Calculated properties

Formula; Symmetry; Case; Method; Remark; Result
4H-carborundum; P63mc; platinum substituting for silicon (Pt_Si), 4H polytype, charge -1, spin 3/2, on the hexagonal site of Si, about C3v symmetry, nucleus: Si with 4 C at 1.87 to 1.89 Å, 6.19 Å from the atom with the most spin, mean of 3 alike; DD-PBE0 on HSE06 geometries; -; net spin on the atom (in its Voronoi cell) 0.004 electrons
ferroelectric orthorhombic hafnium dioxide; -; lanthanum-lanthanum pair (La_Hf–La_Hf), charge -1, spin 1/2, about C1 symmetry, nucleus: Hf with 7 O at 2.03 to 2.23 Å, 2.23 Å from the atom with the most spin; PBEsol on HSE06 geometries; "this charge is never the stable one; the defect's images may have set the spin's place; the electron may be partly the host's own"; net spin on the atom (in its Voronoi cell) -0.003 electrons
elemental silicon; -; complex formed by substitutional gold and interstitial vanadium, charge +1, spin 1/2, about C2v symmetry, nucleus: Si with 4 Si at 2.36 to 2.37 Å, 7.07 Å from the atom with the most spin, mean of 2 alike; DD-PBE0 on HSE06 geometries; "the ground state is unsure; may be spin-contaminated"; net spin on the atom (in its Voronoi cell) -0.032 electrons
monoclinic zirconium oxide; -; yttrium-vacancy pair (Y_Zr–V_O), charge 0, spin 1/2, on the O site with 3 Zr at a mean 2.09 Å, about C1 symmetry, nucleus: Zr with 7 O at 2.06 to 2.27 Å, 3.4 Å from the atom with the most spin; HSE06 hybrid DFT; -; "net spin on the atom (in its Voronoi cell) 0.006 electrons; net s spin on the atom (in its PAW sphere) 0.002 electrons; net d spin on the atom (in its PAW sphere) 0.004 electrons"